DFT results

- Ga3AlSb3As (Cm): MACE-MPA-0 (machine-learned potential) bulk modulus 51 GPa
- monoclinic LaSr2NaTe4 (P2/m, monoclinic): MS0 harmonic average of the effective mass of holes over crystal directions 0.568 m0
- orthorhombic TiHfSi (Ima2, orthorhombic): hybrid DFT (HSE06) lowest zone-center optical phonon frequency (negative if imaginary) 114.4 cm⁻¹
- SrYPtGa (Amm2): r²SCAN+SOC N(E) within ~0.2 eV of E_F 0.670 states/eV per atom, Fermi-surface average of v_F 3.298 10⁵ m/s
- wurtzite MgTe (P63mc), +4.5% shear strain between [11-20] and [0001]: M06-HF calculated bandgap energy 7.42 eV; vs observed: unstrained MgTe (β, wurtzite, P63mc): band gap 3.49 eV (direct)
- Rb2AuH5 (I4mm), +2.4% biaxial strain in the (001) plane: DFT (r2SCAN) lowest zone-center optical phonon frequency (negative if imaginary) 61.34 cm⁻¹
- rhombohedral InBNAs (R3m, rhombohedral), +4.5% shear deformation between [1-100] and [0001]: WC N(E) within ~0.2 eV of E_F 0.048 states/eV per atom, E(ε) − E(0) 3.966 meV per atom, shear stress component 1.857 GPa
- hexagonal Cu2Ag (P63/mmc, hexagonal): PBEsol+D3(BJ) formation energy 0.14 eV atom⁻¹
- tetragonal ZnHfMg (P4/nmm, tetragonal): DFT (PBEsol) electron-phonon resistivity at 300 K 38.9 μΩ-cm
- Ga3NAs2 (Pmm2): DFT (r2SCAN) unit-cell parameter a 3.737 Å, cell parameter along the b axis 11.30 Å, cell parameter along the c axis 5.215 Å, mass per unit volume 5.623 g cm⁻³, average nearest-neighbor distance ⟨d_NN⟩ 2.177 Å
- monoclinic CuGe2As3 (Cm, monoclinic): SOGGA N(E) within ~0.4 eV of E_F 0.141 states/eV per atom
- orthorhombic CdSr2Se3 (Immm, orthorhombic): r²SCAN+D3(BJ) calculated bandgap energy 2.02 eV
- monoclinic Hg2Cd2SeS2Te (Pm, monoclinic), uniaxial strain ∥ [010]: +2%, transverse dimensions constant: SevenNet-l3i5 (machine-learned potential) (remark: without LO-TO splitting) maximum zone-center phonon frequency (no LO-TO splitting) 234 cm⁻¹
- rhombohedral Al4GaN5 (R3m, rhombohedral): DFT (PBEsol) electron band mass 0.38 m0
- tetragonal Al4BaGeSi2 (P4/mmm, tetragonal): DFT (PBEsol) calculated bandgap energy 0.00 eV
- tetragonal SnInAu (P4/nmm, tetragonal): DFT (PBEsol) ρλ figure of merit for c-axis transport 12.97 10⁻¹⁶ Ω m²